{"formula": "BN", "sg": "F-43m", "case": "+1% biaxial strain in the (110) plane", "experimental value": "unstrained BN (cubic, F-43m): band gap = 6.4 eV", "xc": "PBE+D3", "calculated bandgap [eV]": 4.37}
{"formula": "GaAl3Au2", "sg": "Pn-3m, No. 224", "xc": "DFT-PBEsol", "formation energy per atom [eV atom⁻¹]": -0.40}
{"formula": "YCu", "sg": "R-3m", "experimental value": "YCu (B2 (CsCl type), Pm-3m): band gap = 0 eV (a metal, no gap)", "xc": "DFT (LDA)", "calculated bandgap [eV]": 0.00}
{"formula": "Pd2CaSi2", "sg": "I4/mmm, No. 139", "case": "lattice fixed to that of CaNi2Si2", "xc": "DFT-PBE", "density of electronic states g(E) within roughly 0.2 eV on either side of the Fermi level [states/eV per atom]": 0.527}